First-principles data

r²SCAN on HSE06 geometries predicts that a Ga-for-Zr substitution paired with a Si-for-Zr substitution in monoclinic ZrO₂ (P2₁/c, No. 14) (charge 0, spin 1/2, about C1 symmetry, nucleus: O with 1 Si at 1.66 Å and 2 Zr at 2.22 to 2.80 Å, 2.13 Å from the atom with the most spin) (remark: a lower, rearranged state exists) has an eQV_zz/h at the ¹⁷O nucleus of 5.65 MHz and a spin density integrated over the atom's Voronoi cell of 0.376 electrons.
DFT (PBEsol) predicts that the band of the antisymmetric C-H stretch of CH3 bonded to Ge (2 modes per cell) at the reacting site before the step CH3* + H* → CH4(g) (at two bonded surface atoms (Ge-CH3 and Ge-H)) on otherwise hydrogen-terminated Si(110) surface (cell covering 1.3 square nanometres) has a mean bond distance of the stretching bonds of 1.100 angstrom.
DD-PBE0 on HSE06 geometries gives a W-for-Hf substitution paired with an interstitial H atom in monoclinic HfO₂ (P2₁/c, No. 14) (charge 0, spin 1/2, about C1 symmetry, nucleus: Hf with 7 O at 2.04 to 2.26 Å, 3.34 Å from the atom with the most spin) a spin density integrated over the atom's Voronoi cell of 0.006 electrons.
optB88-vdW on rev-vdW-DF2 geometries gives an ordered monolayer of the aminosilane C16H21NSi (O-H* + R-SiMe2(NMe2) → O-SiMe2R* + HNMe2, R = biphenyl-4-yl) on fully OH-capped 4H-SiC(0001) surface, one OH per topmost Si (remark: this kind of calculation missed its lab check; on the hexagonally stacked one of this polytype's two terraces; at one density or more, the reference surface relaxed to a lower form) a packing density with the lowest energy per molecule among 2.04, 2.44 and 3.05 of 2.04 molecules/nm².